According to r2SCAN, a neutral Ti vacancy in Ti2TaNbC4 (I4/mmm) (32-atom cell, from the pure elements) has a formation energy of 6.56 eV.
According to TM, a film, in (110) orientation, of K$_2$CuO$_2$ (approximately 11 Å thick, indexed in the ordered unit cell, with Hg on the outermost Cu sites) has a largest spin moment on one atom of 0.366 μB.
According to LDA, InGa$_6$P$_2$N$_2$Sb$_3$ (Cm) has a density of states within about 0.4 eV of the Fermi level of 0.131 states/eV per atom.
According to r2SCAN, the (110) surface plane of Zr$_4$TiZn (P4/mmm) (4.4 Å thick) has a surface energy of 1.51 J/m2.
According to HISS, neptunium diarsenide (P4/nmm) has a density of states within about 0.4 eV of the Fermi level of 0.272 states/eV per atom, a spin polarisation near the Fermi level of 4.90 % and a largest spin moment on one atom of 2.942 μB. Experiment gives it an ordered moment of 1.45 μB (ZrSiS type, for Np).
At the r2SCAN level, a neutral Cu vacancy in RuCo2Cu (P4/mmm) (32-atom cell, from the pure elements) shows a formation energy of 1.69 eV.
According to HSE06, the (110) surface plane of K$_2$SCl$_6$ (C2/m) (11.1 Å thick) has an ionization energy of 6.78 eV.
At the PBEsol level, copper gallium ditelluride (Fdd2) shows a volume of 26.8 Å³/atom.
At the r2SCAN level, the (10$\bar{1}$0) surface plane of Fe$_2$Co$_3$Ge (P$\bar{3}$m1) (6.9 Å thick) shows a work function of 4.38 eV.
At the PBEsol level, the (11-20) surface of FeCo2Ni4 (R3m) (6.1 Å film) shows a mean distance to the nearest neighbour of 2.361 Å, a distance between the film's outermost nuclei of 4.924 Å and a shortest distance between two atoms of 2.310 Å.
At the r2SCAN+SOC level, iridium on the platinum site (6-fold site) in LaPt$_4$Ni (P$\bar{3}$1m) (site fraction 1/24) shows a density of states within about 0.4 eV of the Fermi level of 0.727 states/eV per atom.
According to LDA, NaCl-type plutonium bismuthide (remark: not the ground state; doubtful: it includes the strain energy of another functional's geometry) has a formation energy of -0.24 eV/atom. Experiment gives PuBi (Fm-3m) a formation enthalpy of -117 kJ/mol (298 K).
At the r2SCAN level, the (101) surface plane of Mg$_2$TiAu$_3$ (P4/mmm) (6.0 Å thick) (remark: doubtful) shows a density of states within about 0.2 eV of the Fermi level of 0.545 states/eV per atom and a spin polarisation near the Fermi level of 16.21 %.
According to PBEsol, antimony on the germanium site (site 4 of 7) in SnGe$_5$ (Pmm2) (site fraction 1/20) has a density of states within about 0.4 eV of the Fermi level of 0.199 states/eV per atom.
According to r2SCAN+D3(BJ), a neutral sulfur vacancy defect (next to 2 Sn and 1 V) in VSnPtS$_6$ (Cm) (simulation box of 27 atoms) has a density of states within about 0.4 eV of the Fermi level of 0.207 states/eV per atom, a spin polarisation near the Fermi level of 78.32 %, a net spin moment of the cell of 5 μB and a largest spin moment on one atom of 1.776 μB.
At the r2SCAN level, a neutral hafnium vacancy defect in HfNbRh$_6$ (P4/mmm) (32-atom supercell, elemental reference states) shows a formation energy of 5.57 eV.